{"formula": "MnRbCl2Br", "sg": "I4/mcm", "case": "neutral Br vacancy (V_{Br}), 30-atom host supercell", "xc": "r²SCANh", "remark": "doubtful", "total spin magnetic moment of the cell [μB]": 0.000, "max. atomic spin moment m_s [μB]": 4.514}
{"formula": "Al3Ga3PAs5", "sg": "P1", "case": "neutral Ga vacancy (V_{Ga}) (site 2 of 3), 24-atom host supercell", "xc": "r2SCAN", "remark": "doubtful: the moment doesn't fit the electron count, so bands are partly filled on this k-mesh", "total spin magnetic moment of the cell [μB]": 0.667, "max. atomic spin moment m_s [μB]": 0.241}
{"formula": "Ga2Al2P3As", "sg": "Cmm2", "case": "neutral Al-on-As antisite, 32-atom cell", "xc": "LDA", "remark": "doubtful: the moment doesn't fit the electron count, so bands are partly filled on this k-mesh", "total spin magnetic moment of the cell [μB]": 1.012, "max. atomic spin moment m_s [μB]": 0.100}
{"formula": "Mn2TiS6", "sg": "P-3m1", "case": "Cl incorporated on the S sublattice (Cl_{S}) (site 2 of 3), substituted fraction x = 1/24", "xc": "HSE03", "total spin magnetic moment of the cell [μB]": 25, "max. atomic spin moment m_s [μB]": 3.658}
{"formula": "K3F2Br", "sg": "Immm", "case": "S incorporated on the Br sublattice (S_{Br}), substituted fraction x = 1/5", "xc": "r²SCAN+D4", "total spin magnetic moment of the cell [μB]": 1, "max. atomic spin moment m_s [μB]": 0.859}
{"formula": "Cr2FeO4", "sg": "Cmcm", "case": "neutral Cr-on-Fe antisite defect (Cr_{Fe}), 42-atom host supercell", "xc": "r²SCAN+rVV10", "total spin magnetic moment of the cell [μB]": 0.000, "max. atomic spin moment m_s [μB]": 3.514}
{"formula": "Li2CsSb", "sg": "Pmmn", "case": "Sn incorporated on the Sb sublattice (Sn_{Sb}), substituted fraction x = 1/8", "xc": "mBJ", "total spin magnetic moment of the cell [μB]": 1, "max. atomic spin moment m_s [μB]": 0.365}
{"formula": "orthorhombic BeSiN2", "sg": "Pna21", "case": "Pt substituting for Be, 1 in 8", "xc": "LDA", "remark": "doubtful: the moment doesn't fit the electron count, so bands are partly filled on this k-mesh", "total spin magnetic moment of the cell [μB]": 1.778, "max. atomic spin moment m_s [μB]": 0.878}
{"formula": "stannite SnCoCu2Se4", "case": "vanadium incorporated on the Sn sublattice, substituted fraction x = 1/4", "xc": "r2SCAN", "remark": "doubtful: the moment doesn't fit the electron count, so bands are partly filled on this k-mesh", "total spin magnetic moment of the cell [μB]": 1.207, "max. atomic spin moment m_s [μB]": 2.333}
{"formula": "RhLaBa2", "sg": "P4/nmm", "case": "Y incorporated on the Ba sublattice (Y_{Ba}) (13-fold site), substituted fraction x = 1/16", "xc": "BEEF-vdW", "remark": "doubtful: the moment doesn't fit the electron count, so bands are partly filled on this k-mesh", "total spin magnetic moment of the cell [μB]": 0.647, "max. atomic spin moment m_s [μB]": 0.035}
{"formula": "ZrHf3S7Se", "sg": "P3m1", "case": "P incorporated on the S sublattice (P_{S}) (site 1 of 7), substituted fraction x = 1/28", "xc": "rVV10", "remark": "doubtful", "total spin magnetic moment of the cell [μB]": 0.099, "max. atomic spin moment m_s [μB]": 0.023}
{"formula": "MnTl2SiSe4", "sg": "I-42m", "case": "neutral Tl-on-Si antisite defect (Tl_{Si}), 32-atom host supercell", "xc": "PBEsol", "remark": "not the ground state", "total spin magnetic moment of the cell [μB]": 19, "max. atomic spin moment m_s [μB]": 4.102}
{"formula": "Zn2InAl3O8", "sg": "P1", "case": "Ti substituting for Al (site 3 of 3), 1 in 6", "xc": "PBEsol", "remark": "doubtful", "total spin magnetic moment of the cell [μB]": 0.489, "max. atomic spin moment m_s [μB]": 0.383}
{"formula": "hafnon (HfSiO4)", "case": "In incorporated on the Si sublattice (In_{Si}), substituted fraction x = 1/8", "xc": "r²SCAN+D3(BJ)-ATM", "total spin magnetic moment of the cell [μB]": 0.995, "max. atomic spin moment m_s [μB]": 0.100}
{"formula": "Al2In3N5", "sg": "R-3m", "case": "neutral In vacancy (V_{In}) (site 2 of 2), 40-atom host supercell", "xc": "PBEsol", "remark": "doubtful: the moment doesn't fit the electron count, so bands are partly filled on this k-mesh", "total spin magnetic moment of the cell [μB]": 0.706, "max. atomic spin moment m_s [μB]": 0.047}
{"formula": "Nb2TiMgO8", "sg": "C2", "case": "Ge incorporated on the Nb sublattice (Ge_{Nb}) (8-fold site), substituted fraction x = 1/4", "xc": "LDA+U", "total spin magnetic moment of the cell [μB]": 0.998, "max. atomic spin moment m_s [μB]": 0.165}
{"formula": "TiBi2CaO6", "sg": "R3", "case": "Hf incorporated on the Bi sublattice (Hf_{Bi}) (3-fold site), substituted fraction x = 1/6", "xc": "PBEsol", "total spin magnetic moment of the cell [μB]": 1, "max. atomic spin moment m_s [μB]": 0.359}
{"formula": "In2ScKBr6", "sg": "R3", "case": "Pb incorporated on the In sublattice (Pb_{In}) (site 2 of 2), substituted fraction x = 1/6", "xc": "LAK", "total spin magnetic moment of the cell [μB]": 1, "max. atomic spin moment m_s [μB]": 0.618}
{"formula": "ilmenite NiTiO3", "sg": "R-3", "case": "Mo substituting for Ti, 25% Mo", "xc": "PBEsol", "remark": "not the ground state", "total spin magnetic moment of the cell [μB]": 6, "max. atomic spin moment m_s [μB]": 1.435}
{"formula": "Sc2InAlN4", "sg": "P4mm", "case": "Ca substituting for Sc (site 2 of 2), 1 in 8", "xc": "r²SCAN+rVV10", "remark": "doubtful", "total spin magnetic moment of the cell [μB]": 0.371, "max. atomic spin moment m_s [μB]": 0.036}
{"formula": "CrBaSeO6", "sg": "C2", "case": "neutral Cu in an interstitial position (Cu_{i}), 27-atom host supercell", "xc": "PBEsol+U", "remark": "doubtful", "total spin magnetic moment of the cell [μB]": 7, "max. atomic spin moment m_s [μB]": 2.792}
{"formula": "Mn2Sr2BaSi4O14", "sg": "C2", "case": "neutral Si vacancy (V_{Si}) (site 2 of 2), 46-atom host supercell", "xc": "r2SCAN", "remark": "doubtful", "total spin magnetic moment of the cell [μB]": 12, "max. atomic spin moment m_s [μB]": 3.390}
{"formula": "In7GaSe8", "sg": "P3m1", "case": "neutral In vacancy (site 7 of 7), 48-atom cell", "xc": "r²SCANh", "remark": "doubtful", "total spin magnetic moment of the cell [μB]": 0.500, "max. atomic spin moment m_s [μB]": 0.035}
{"formula": "ilmenite-type ZnGeO3", "sg": "R-3", "case": "Cu incorporated on the Ge sublattice (Cu_{Ge}), substituted fraction x = 1/8", "xc": "r2SCAN", "total spin magnetic moment of the cell [μB]": 1, "max. atomic spin moment m_s [μB]": 0.600}
{"formula": "Hf2SnSSe5", "sg": "P3m1", "case": "neutral Se vacancy (site 2 of 5), 36-atom cell", "xc": "TASK", "remark": "doubtful: the moment doesn't fit the electron count, so bands are partly filled on this k-mesh", "total spin magnetic moment of the cell [μB]": 1.849, "max. atomic spin moment m_s [μB]": 0.334}
{"formula": "Cs2TeI6", "sg": "Fm-3m", "case": "S incorporated on the I sublattice (S_{I}), substituted fraction x = 1/24", "xc": "PBEsol", "remark": "doubtful: the moment doesn't fit the electron count, so bands are partly filled on this k-mesh", "total spin magnetic moment of the cell [μB]": 0.611, "max. atomic spin moment m_s [μB]": 0.151}
{"formula": "TaLiO3", "sg": "P-1", "case": "N incorporated on the O sublattice (N_{O}) (site 2 of 3), substituted fraction x = 1/18", "xc": "r2SCAN", "total spin magnetic moment of the cell [μB]": 1, "max. atomic spin moment m_s [μB]": 0.663}
{"formula": "stannite-type SnZnCu2S4", "case": "Cr incorporated on the Zn sublattice (Cr_{Zn}), substituted fraction x = 1/5", "xc": "PBEsol", "total spin magnetic moment of the cell [μB]": 3.926, "max. atomic spin moment m_s [μB]": 3.098}
{"formula": "MgCN2", "sg": "R-3m", "case": "Co incorporated on the Mg sublattice (Co_{Mg}), substituted fraction x = 1/16", "xc": "r2SCAN", "remark": "doubtful: two programs disagree under PBEsol", "total spin magnetic moment of the cell [μB]": 3, "max. atomic spin moment m_s [μB]": 2.606}
{"formula": "Fe2Cs6O5", "sg": "Cm", "case": "Cr incorporated on the Fe sublattice (Cr_{Fe}) (site 1 of 2), substituted fraction x = 1/4", "xc": "MGGAC", "total spin magnetic moment of the cell [μB]": 1.993, "max. atomic spin moment m_s [μB]": 3.472}
{"formula": "CaAl2SiO6", "sg": "Cc", "case": "Ge substituting for Al (4-fold site), 1 in 8", "xc": "PBEsol", "total spin magnetic moment of the cell [μB]": 1, "max. atomic spin moment m_s [μB]": 0.157}
{"formula": "Zn2SiO4-V", "sg": "Imma", "case": "Cu incorporated on the Si sublattice (Cu_{Si}), substituted fraction x = 1/4", "xc": "r²SCAN-L", "total spin magnetic moment of the cell [μB]": 3, "max. atomic spin moment m_s [μB]": 0.865}